{"formula": "ZrTi2Cr2N5", "sg": "#160", "case": "+3% strain applied along the [0001] axis", "xc": "DFT-PBE", "mean ε_trans [%]": -0.741}
{"formula": "Ti6GaBSb", "sg": "#174", "case": "+0.5% strain applied along the [0001] axis", "xc": "DFT-PBE", "mean ε_trans [%]": -0.132}
{"formula": "Ta3B2Si", "sg": "#164", "case": "+0.8% strain applied along the [0001] axis", "xc": "DFT (LDA)", "mean ε_trans [%]": -0.278}
{"formula": "niobium monoarsenide", "sg": "#109", "case": "+1.2% strain applied along the [001] axis", "xc": "DFT-PBEsol", "mean ε_trans [%]": -0.333}
{"formula": "ZnPbO2", "sg": "#99", "case": "+1.6% strain applied along the [110] axis", "xc": "rev-vdW-DF2", "mean ε_trans [%]": -0.747}
{"formula": "ordered Sr0.5Ba0.5HfO3", "sg": "#123", "case": "-1% strain applied along the [110] axis", "xc": "DFT (LDA)", "mean ε_trans [%]": 0.275}
{"formula": "Li2HfWO6", "sg": "#146", "case": "+1.2% strain applied along the [0001] axis", "xc": "DFT-PBE", "mean ε_trans [%]": -0.349}
{"formula": "ordered ZnS0.5Se0.5", "sg": "#156", "case": "+4.5% strain applied along the [11-20] axis", "xc": "DFT-PBE", "mean ε_trans [%]": -1.299}
{"formula": "AuCuSn2", "sg": "#164", "case": "+1.5% strain applied along the [1-100] axis", "xc": "DFT-PBEsol", "mean ε_trans [%]": -0.615}
{"formula": "SrCd2As2", "sg": "#164", "case": "+1% strain applied along the [1-100] axis", "xc": "DFT-PBEsol", "mean ε_trans [%]": -0.255}
{"formula": "InAlP2", "sg": "P-4m2", "case": "+0.5% uniaxial strain along [001]", "xc": "DFT-PBEsol", "mean ε_trans [%]": -0.172}
{"formula": "Mn6ZnGeC2", "sg": "P4/mmm", "case": "+0.5% uniaxial strain along [001]", "xc": "DFT (LDA)", "mean ε_trans [%]": -0.089}
{"formula": "ordered In0.5Ga0.5S", "sg": "#187", "case": "-1.5% strain applied along the [1-100] axis", "xc": "PBE+D3(BJ)", "mean ε_trans [%]": 0.373}
{"formula": "MgCdZn8O10", "sg": "P3m1", "case": "+1% uniaxial strain along [1-100]", "xc": "DFT-PBEsol", "mean ε_trans [%]": -0.363}
{"formula": "Sr3MgPtO6", "sg": "#167", "case": "-1.6% strain applied along the [1-100] axis", "xc": "DFT (LDA)", "mean ε_trans [%]": 0.434}
{"formula": "WTiAl10", "sg": "#149", "case": "-2% strain applied along the [0001] axis", "xc": "DFT-PBEsol", "mean ε_trans [%]": 0.521}
{"formula": "γ-indium(II) selenide", "case": "+1.5% strain applied along the [11-20] axis", "xc": "PBE+D3(BJ)", "mean ε_trans [%]": -0.429}
{"formula": "Cs3CuF5", "sg": "#127", "case": "+3% strain applied along the [110] axis", "xc": "DFT (r2SCAN)", "mean ε_trans [%]": -0.698}
{"formula": "C14 Laves phase TiFe2", "case": "+3.6% strain applied along the [0001] axis", "xc": "DFT-PBE", "remark": "doubtful", "mean ε_trans [%]": -0.856}
{"formula": "TaNbCN", "sg": "#156", "case": "-1.2% strain applied along the [0001] axis", "xc": "DFT (r2SCAN)", "mean ε_trans [%]": 0.191}
{"formula": "Pb2SnTiO6", "sg": "#160", "case": "+1.6% strain applied along the [0001] axis", "xc": "DFT-PBE", "mean ε_trans [%]": -0.278}
{"formula": "boron monophosphide", "sg": "#194", "case": "-0.5% strain applied along the [1-100] axis", "xc": "rev-vdW-DF2", "mean ε_trans [%]": 0.049}
{"formula": "Pb4SnS3Te2", "sg": "#107", "case": "+1% strain applied along the [110] axis", "xc": "DFT (LDA)", "mean ε_trans [%]": -0.090}
{"formula": "ordered Cd0.5Zn0.5Se0.5Te0.5", "sg": "#160", "case": "+0.5% strain applied along the [1-100] axis", "xc": "DFT-PBEsol", "mean ε_trans [%]": -0.159}
{"formula": "ScIn3O6", "sg": "#164", "case": "+1.6% strain applied along the [11-20] axis", "xc": "DFT-PBE", "mean ε_trans [%]": -0.627}
{"formula": "β-elemental tantalum", "sg": "#136", "case": "-1% strain applied along the [001] axis", "xc": "DFT-PBEsol", "mean ε_trans [%]": 0.358}
{"formula": "Cs2PtC2", "sg": "#164", "case": "+4.5% strain applied along the [0001] axis", "xc": "DFT-PBEsol", "mean ε_trans [%]": -0.806}
{"formula": "AgInSn2", "sg": "#187", "case": "-1% strain applied along the [11-20] axis", "xc": "DFT (r2SCAN)", "mean ε_trans [%]": 0.992}
{"formula": "YScN2", "sg": "#123", "case": "-1% strain applied along the [110] axis", "xc": "DFT-PBEsol", "mean ε_trans [%]": 0.202}
{"formula": "Ta5VC6", "sg": "P-3m1", "case": "+1.5% uniaxial strain along [11-20]", "xc": "DFT-PBE", "mean ε_trans [%]": -0.371}
{"formula": "TiSi3C4", "sg": "P3m1", "case": "-1.5% uniaxial strain along [11-20]", "xc": "DFT (LDA)", "mean ε_trans [%]": 0.307}
{"formula": "TiCrC2", "sg": "#166", "case": "-2.4% strain applied along the [0001] axis", "xc": "DFT-PBEsol", "mean ε_trans [%]": 0.609}